Q: What does r²SCAN give for Sc3Mg3PdPt2 (space group P-62m)?
A: The mean Bader basin volume (Sc) is 12.1 Å³, the mean Bader basin volume (Mg) is 6.6 Å³, the mean Bader basin volume (Pd) is 39.2 Å³ and the mean Bader basin volume (Pt) is 37.4 Å³.

Task: estimate the r²SCAN+rVV10 result for AuClO₂ (space group C2/c, #15).
Answer: electron effective mass 1.80 m_e

Q: What does r²SCAN give for CaF₆MgZn (space group P-31c, #163)?
A: The electron density of states mass is 0.57 m_e, the effective density of conduction states at 300 K is 1.1e+19 per cm³, the distance to the next conduction band is 1.26 eV, the hole mass is 20 m_e, the hole density of states mass is 21 m_e and the effective density of valence states at 300 K is 2.4e+21 per cm³.

Q: What does r²SCAN+rVV10 give for VTe3 (space group P21/m)?
A: The elastic constant (C11) is 32.1 GPa, the elastic constant (C12) is 10.0 GPa, the elastic constant (C13) is 11.8 GPa, the elastic constant (C22) is 79.0 GPa, the elastic constant (C23) is 7.6 GPa and the elastic constant (C33) is 34.8 GPa.

Task: estimate the r²SCAN+rVV10 result for As₂Te (space group P-3m1, #164).
Answer: interband ε2 (0.5 eV) 40, interband ε2 (0.75 eV) 49, interband ε2 (1 eV) 55, interband ε2 (1.25 eV) 63, interband ε2 (1.5 eV) 58 and interband ε2 (2 eV) 47

Task: estimate the r²SCAN result for Zr6MnAs2 (space group P-62m).
Answer: states at the Fermi level 0.61 per eV per atom

Q: What does r²SCAN give for InMg₂O₆Os (space group R3, #146)?
A: The sizes of spin moments (with spin-orbit coupling, Os) is 1.34 μB.

Task: estimate the r²SCAN result for Ag₂F₁₁La (space group Ibam, #72).
Answer: mean Bader basin volume (Ag) 12.6 Å³, mean Bader basin volume (La) 17.8 Å³ and mean Bader basin volume (F) 14.8 Å³

Q: What does r²SCAN give for Au₂MnZn₈ (space group Immm, #71) (remark: metallic, and in good metals electrons carry most of the heat)?
A: The bulk over shear modulus is 4.24, the longitudinal sound speed is 3.69 km/s, the transverse sound speed is 1.56 km/s, the mean sound speed is 1.77 km/s, the Debye temperature is 213 K and the minimum lattice thermal conductivity is 0.62 W/(m K).

Q: What does r²SCAN+rVV10 give for CsRbKH3 (space group P21/m)?
A: The distance to the next valence band is 0.09 eV.

Q: What does r²SCAN give for La2MnAuC (space group P4/mmm)?
A: The interband ε2 (3 eV) is 8.2 and the interband ε2 (5 eV) is 7.8.

Task: estimate the r²SCAN result for LaMoN₂O (space group P2₁/c, #14).
Answer: plasma frequency 3.67 eV, rms Fermi velocity 6.83 ×10⁵ m/s, resistivity times mean free path 25.1 ×10⁻¹⁶ Ω m², lowest plasma frequency 2.74 eV, highest plasma frequency 4.94 eV and resistivity times mean free path along best axis 14.5 ×10⁻¹⁶ Ω m²

Task: estimate the r²SCAN result for MgPd2Si (space group Cmcm).
Answer: absorption of a small sphere in water (400 to 700 nm) 21 μm²/μm³ and absorption of a small sphere in water (700 to 1350 nm) 5.6 μm²/μm³

Q: What does r²SCAN give for BiOSe (space group I4/mmm, #139)?
A: The electrons per atom (filled shells, Se 4p) is 4.3 and the band centre from the valence band top (filled shells, Se 4p) is -2.53 eV.

Task: estimate the r²SCAN result for EuPdPt (space group Imma, #74).
Answer: interband ε2 (3 eV) 11 and interband ε2 (5 eV) 6.0

Q: What does r²SCAN give for Mg₂RuY₃ (space group Cmmm, #65)?
A: The colour CIELAB (L*) is 79, the colour CIELAB (a*) is -1, the colour CIELAB (b*) is 2 and the colour CIELAB (C*) is 2.

Task: estimate the r²SCAN+rVV10 shifted to the HSE06 gap result for Hf(SO₄)₂·4H₂O (space group Fddd, #70).
Answer: refractive index at long wavelengths 1.65, electronic permittivity 2.71, refractive index at 589 nm 1.66, birefringence at long wavelengths 0.041, birefringence at 589 nm 0.042 and Abbe number 73

Task: estimate the r²SCAN + spin-orbit coupling result for Fe₃Ir (space group Fm-3m, #225).
Answer: spin magnetisation 2.19 T

Task: estimate the r²SCAN result for Co3Ni2Ir3 (space group C2/m).
Answer: nearest neighbours (Co–Ni) 2.51 Å, nearest neighbours (Ni–Ni) 2.51 Å, nearest neighbours (Co–Ir) 2.56 Å and nearest neighbours (Ni–Ir) 2.56 Å

Task: estimate the r²SCAN+rVV10 result for Ba₆Br₂ClP₃ (space group P-3m1, #164).
Answer: volume 36 Å³/atom

Task: estimate the r²SCAN+rVV10 result for C₁₃H₁₈ClNO₂ (space group P-1, #2).
Answer: hole mass (at 22° from [10−1]) 2.9 m_e and hole mass (at 27° from [111]) 15 m_e

Q: What does r²SCAN+rVV10 give for Ag₂Br₂ClCu (space group Cmc2₁, #36)?
A: The energy above hull is 57 meV/atom, the cohesive energy is 2.90 eV/atom and the density is 5.80 g/cm³.

Q: What does r²SCAN give for Ag2TiSiO5 (space group P4/nmm)?
A: The nearest neighbours (Si–O) is 1.63 Å, the nearest neighbours (Ti–O) is 1.70 Å and the nearest neighbours (Ag–O) is 2.44 Å.

Task: estimate the r²SCAN result for F₁₂RuTl₂Zn₃ (space group R-3m, #166).
Answer: other spins edge below the valence band top 0.71 eV and other spins edge above the conduction band bottom 1.82 eV